DFT results

formula, space group, theory, ΔE_f [eV per atom]
Cu3IrNiTa, #160, GGA-PBEsol, -0.2